At the transition-state theory on r2SCAN+rVV10 level, the reaction B-O + HF → B-F + H-O of one molecule with one B-O bond in borophosphosilicate glass (Si28B6P4O75, B:P:Si = 3:2:14) (single site picked for low TS energy, d(B–O) = 1.36 Å, attacked B coordination 3 O, leaving O coordination 1 B + 1 Si, ∠B–O–Si = 139°) (remark: not checked against measurements; the glass is a bond-switching model; may be several orders of magnitude too high; the attacked bond doesn't fully break; no tunnelling or back reaction) shows a log10 of the rate constant in s⁻¹ (once the molecule is beside the bond, 25 °C) of -3.2 and a log10 of the rate per bond in s⁻¹ (in equilibrium with the gas at 1 bar, 25 °C) of -3.3.
According to r2SCAN+rVV10 + harmonic transition-state theory on rescaled rev-vdW-DF2 geometries and vibrations, near-surface N diffusion into the Si-terminated TaSi2(10-12) slab (N at 1.0 at./nm², from its strongest binding site on the surface to its strongest within 2.15 Å below it) (remark: not checked against measurements) has a log10 of the rate constant in s⁻¹ (200 °C) of -12.0, a log10 of the rate constant in s⁻¹ (300 °C) of -7.6 and a log10 of the rate constant in s⁻¹ (400 °C) of -4.5.
According to RPBE + harmonic transition-state theory on rescaled rev-vdW-DF2 geometries and vibrations, subsurface F migration toward the (111) surface of Cu (F_sub → F_ads at 2.0 atoms nm⁻², minimum-energy sites, subsurface site taken within the first 2.15 Å) (remark: not checked against measurements; almost no barrier, so only a formal rate) has a log10 of the rate constant in s⁻¹ (200 °C) of 13.0, a log10 of the rate constant in s⁻¹ (300 °C) of 13.0 and a log10 of the rate constant in s⁻¹ (400 °C) of 13.0.
According to rev-vdW-DF2 + harmonic transition-state theory, subsurface N migration toward the (111) surface of Rh (5.3 at./nm² of adsorbed N (3 per simulation cell), weakest-bound atom migrating from the deeper (2.15–4.3 Å) to the shallower (≤ 2.15 Å) subsurface region, most stable site in each, others as surface spectators) (remark: not checked against measurements) has a log10 of the rate constant in s⁻¹ (200 °C) of -4.8, a log10 of the rate constant in s⁻¹ (300 °C) of -1.7 and a log10 of the rate constant in s⁻¹ (400 °C) of 0.4.
According to transition-state theory on ωB97M(2)//PBE0-D3(BJ) with Lindemann falloff, the gas-phase reaction CH3NCHC(CH2)OH → CH2CCHNCH2 + H2O (remark: the same calculation in ωB97M-V missed its lab check on main-group rates) has a log10 of the rate constant in s⁻¹ (300 °C, in 100 Pa of N2) of -19.1.
According to transition-state theory on ωB97M(2)//PBE0-D3(BJ) with Lindemann falloff, the gas-phase reaction AlH(CH3)Br → Al(CH3) + HBr (remark: the same calculation in ωB97M-V missed its lab check on main-group rates) has a log10 of the rate constant in s⁻¹ (300 °C, in 100 Pa of N2) of -13.1.
According to r2SCAN+rVV10 + harmonic transition-state theory on rescaled rev-vdW-DF2 geometries and vibrations, C out-diffusion at Si-terminated CoSi2(111) (2.0 C nm⁻², initial state: lowest-energy site 2.58–5.16 Å deep, final state: lowest-energy site ≤ 2.58 Å deep) (remark: not checked against measurements; the thin clean slab is slightly more stable with its upper planes slid; a whole plane shifted sideways, so it may depend on the slab's size; metastable, as a structure with a displaced host atom lies lower; the saddle leads to a state with a displaced host atom) has a log10 of the rate constant in s⁻¹ (200 °C) of 4.8, a log10 of the rate constant in s⁻¹ (300 °C) of 6.3 and a log10 of the rate constant in s⁻¹ (400 °C) of 7.3.
At the rev-vdW-DF2 + harmonic transition-state theory level, C diffusion into the Ir(111) surface (C at 1.7 at./nm², from its strongest binding site on the surface to its strongest within 2.15 Å below it) shows a log10 of the rate constant in s⁻¹ (200 °C) of -5.9, a log10 of the rate constant in s⁻¹ (300 °C) of -2.6 and a log10 of the rate constant in s⁻¹ (400 °C) of -0.3.
At the r2SCAN+rVV10 + harmonic transition-state theory on rescaled rev-vdW-DF2 geometries and vibrations level, inward diffusion of H at the Mo(110) surface (the most weakly bound atom of an adsorbed layer of 14.3 H atoms/nm² (8 per cell), with the others left on the surface, from its most stable site on the surface to that up to 2.15 Å deep, no tunneling) (remark: not checked against measurements; rough, as the saddle is mainly a motion of other atoms; the saddle leads to a state with another adatom moved) shows a log10 of the rate constant in s⁻¹ (200 °C) of -0.4, a log10 of the rate constant in s⁻¹ (300 °C) of 1.9 and a log10 of the rate constant in s⁻¹ (400 °C) of 3.6.
According to transition-state theory on CCSD(T)//PBE0-D3(BJ) with Lindemann falloff, the gas-phase reaction SiH2Br2 → SiBr2 + H2 (remark: the same calculation in ωB97M-V missed its lab check on main-group rates) has a log10 of the rate constant in s⁻¹ (300 °C, in 100 Pa of N2) of -13.3.
At the BEEF-vdW + harmonic transition-state theory on rescaled rev-vdW-DF2 geometries and vibrations level, subsurface O migration toward the (0001) surface of Ru (1.7 O nm⁻², initial state: lowest-energy site 2.15–4.3 Å deep, final state: lowest-energy site ≤ 2.15 Å deep) shows a log10 of the rate constant in s⁻¹ (200 °C) of -6.4, a log10 of the rate constant in s⁻¹ (300 °C) of -3.0 and a log10 of the rate constant in s⁻¹ (400 °C) of -0.6.
According to rev-vdW-DF2 + harmonic transition-state theory, near-surface O diffusion into the Al-terminated Al3Ti(110) slab (initial state: most stable surface site, final state: most stable subsurface site down to 2.15 Å, moving atom: the most weakly adsorbed of 7 O per cell (10.0 nm⁻²), others remain adsorbed) (remark: not checked against measurements; the layer reconstructs the surface, and other reconstructions may be lower; metastable, as a structure with one of the layer's atoms under the surface lies lower; rough, as the saddle is mainly a motion of other atoms) has a log10 of the rate constant in s⁻¹ (200 °C) of 5.5, a log10 of the rate constant in s⁻¹ (300 °C) of 6.8 and a log10 of the rate constant in s⁻¹ (400 °C) of 7.7.
At the RPBE + harmonic transition-state theory on rescaled rev-vdW-DF2 geometries and vibrations level, inward diffusion of H at the Si-terminated PtSi(011) surface (axes b < a < c, 1.3 H atoms/nm², from its most stable site on the surface to that up to 2.37 Å deep, no tunneling) (remark: not checked against measurements; run without spin, though it may be magnetic) shows a log10 of the rate constant in s⁻¹ (200 °C) of -7.4, a log10 of the rate constant in s⁻¹ (300 °C) of -3.8 and a log10 of the rate constant in s⁻¹ (400 °C) of -1.2.
At the RPBE + harmonic transition-state theory on rescaled rev-vdW-DF2 geometries and vibrations level, outward diffusion of F at the Al(111) surface (2.0 F atoms/nm², from its most stable site up to 2.15 Å deep to that on the surface) (remark: not checked against measurements) shows a log10 of the rate constant in s⁻¹ (200 °C) of 9.6, a log10 of the rate constant in s⁻¹ (300 °C) of 10.1 and a log10 of the rate constant in s⁻¹ (400 °C) of 10.5.
At the transition-state theory on CCSD(T)//PBE0-D3(BJ) with Lindemann falloff level, the gas-phase reaction SiI3CH2CHCH2 → SiI2CHCHCH2 + HI (remark: the same calculation in ωB97M-V missed its lab check on main-group rates) shows a log10 of the rate constant in s⁻¹ (300 °C, in 100 Pa of N2) of -12.8.
At the transition-state theory on PBE0-D3(BJ) with Lindemann falloff level, the gas-phase reaction AlH(CH3)Cl → Al(CH3) + HCl (remark: the same calculation in ωB97M-V missed its lab check on main-group rates) shows a log10 of the rate constant in s⁻¹ (300 °C, in 100 Pa of N2) of -12.3.